Computed values

formula, symmetry, case, method, remark, result
L12 Ni3Sn, Pm-3m, "Rh substituting for Sn, 1 in 8", DFT-LDA, -, density of states within about 0.4 eV of the Fermi level 1.058 states/eV per atom
Rb₂Cu₂HfTe₄, No. 12, "As at the Te position (As_{Te}) (3-fold site), x_As = 8.33%", DFT-LDA, -, density of states within about 0.4 eV of the Fermi level 0.195 states/eV per atom
AuCu₄Si, No. 12, "neutral Cu on the Au site (Cu_{Au}), 24-atom supercell, referenced to the pure elements", MACE-MPA-0 (machine-learned potential), -, formation energy 0.24 eV
B₃P₂Sb, No. 156, "neutral B on the P site (B_{P}) (site 4 of 4), calculated in a cell of 48 atoms", OFR2, "doubtful: the moment doesn't fit the electron count, so bands are partly filled on this k-mesh", theoretical widest gap near the Fermi level 0.275 eV; theoretical gap between filled and empty levels 0.000 eV
Zn3S2Te, R3m, "Al substituting for Zn (next to 3 S and 1 Te), 1 in 12", r²SCAN+rVV10, doubtful: it includes the strain energy of another functional's geometry, substitution energy 1.20 eV
(001)-oriented InCdBr₃ surface, No. 62, film 15.1 angstroms in thickness, HSE06 hybrid DFT, -, electron affinity 3.39 eV
Hf2SnS5Se, Cm, -, rev-vdW-DF2, -, mean electron effective mass 0.52 electron masses
mercury(II) selenide, No. 62, "2D sheet, thickness of 2 layers", HSE06+D3, -, mean electron effective mass 0.23 electron masses
AuAgCu2, Pmmm, "neutral Cu vacancy, 32-atom cell, from the pure elements", SevenNet-l3i5 (machine-learned potential), -, formation energy 0.51 eV
IrRh₂Co₃Ni₂, No. 12, -, DFT (PBEsol), -, density of states within about 0.4 eV of the Fermi level 1.405 states/eV per atom; spin polarisation near the Fermi level -22.97 %; largest spin moment on one atom 1.468 μB; energy of mixing from IrRh2Ni5 and IrRh2Co5 in the I4/mmm structure -5.849 meV/atom
La₂Ir₃NiP₄, No. 115, "neutral P vacancy (V_{P}) (site 1 of 3), 40-atom supercell, referenced to the pure elements", r2SCAN meta-GGA, -, formation energy 2.15 eV
RbKLiAs, No. 11, -, r2SCAN meta-GGA, -, bulk modulus 17 GPa